{"compound": "Hg2Mg3S4Se", "space_group": "R3m", "method": "PW91", "harmonic average of the effective mass of holes over crystal directions [m_0]": 0.251}
{"compound": "HfNbSe4", "space_group": "P2/m", "system": "under 2 GPa", "method": "r2SCAN+D3(BJ)", "maximum first-shell Se–neighbour separation r_max [Å]": 2.636, "dilatation ΔV/V [%]": -4.663}
{"compound": "N2OTi2", "space_group": "Cmc21", "system": "uniaxially strained by -1.5% along [100]", "method": "DFT-PBE", "strain-induced change in total energy [meV/atom]": 1.299, "tension-positive uniaxial stress [GPa]": -1.535}
{"compound": "GaIn3Sb4", "space_group": "Cm", "method": "DFT (r2SCAN)", "mean atomic volume [A^3/atom]": 33.6}
{"compound": "Cd5S4Se", "space_group": "Cm", "method": "GLLB-SC", "harmonic average of the effective mass of holes over crystal directions [m_0]": 0.405}
{"compound": "MoO8WZn2", "space_group": "I-4", "method": "HSE06@PBE", "computed electronic band gap [eV]": 4.52}
{"compound": "GaIn3Se4", "space_group": "P3m1", "system": "-2% equibiaxial strain in (0001)", "method": "PBE+D3(BJ)", "electron effective mass m* [m_0]": 0.10}
{"compound": "C3Ge2Si5", "space_group": "Cm", "system": "uniaxially strained by +1.2% along [001]", "method": "PBE+D3", "electronic DOS in a window of about ±0.2 eV centered on the Fermi energy [states/eV per atom]": 0.189}